formula; space group; case; theory; result; measured
Hf3SSe5; -; sheet; HSE06; calculated min. direct gap 1.378 eV; -
Ga₂PAs; P3m1, trigonal; P3m1 ordered phase, 17% dissimilar pairs; LDA; ΔE relative to the P3m1 ordered structure (33% unlike pairs) -0.062 meV/atom; -
lithium fluoride; -; +1.6% strain along the [001] axis, no transverse cell relaxation; GGA-PBEsol; "mean nearest-neighbor separation 1.999 Å; d_min(Li–first shell) 1.999 Å; longest center-to-vertex distance in the Li coordination polyhedron 2.031 Å"; -
Pt₂Fe₅Os; Cmmm, orthorhombic; -; GGA-PBE; total magnetic moment per atom 1.45 μ_B/atom; -
In₂Ti₄BO; P3̄m1, trigonal; -; GGA-PBEsol; calculated VBM–CBM gap 0.00 eV; -
ScIn2N3; Cmc21; -1% uniaxial strain along [001]; MACE-MPA-0 (machine-learned potential); "energy difference ΔE with respect to the unstrained lattice 0.589 meV/atom; tension-positive uniaxial stress -1.193 GPa"; -
GaLuO₃; P6₃/mmc, hexagonal; -; GGA-PBE; volume per atom 12.4 A^3/atom; -
Re₂La₃O₁₀; C2/m, monoclinic; biaxial ε_∥ = -0.75%, (001) plane; GGA-PBE; total magnetic moment per atom 0.05 μ_B/atom; -
palladium silicide; P6₃/mmc, hexagonal; at 3 GPa; SCAN; average DOS within approximately ±0.2 eV of the Fermi level 0.422 states/eV per atom; -
Al₄Se₃S; P3m1, trigonal; -; r2SCAN+D4; electron band mass 0.70 m₀; -
HfTiCl8; P2; +3% uniaxial strain along [001], other dimensions held; PBE+D3(BJ); "lowest ω_opt(Γ) (< 0 if imaginary) 35.31 cm^-1; average electronic part of the relative permittivity 3.424"; -
wurtzite HgS; P63mc; started as wurtzite; PET-OMat-S (machine-learned potential); formation enthalpy -0.12 eV per atom; HgS (cinnabar, P3121): formation enthalpy = -13.9 kcal/mol, or -0.301 eV/atom (red form)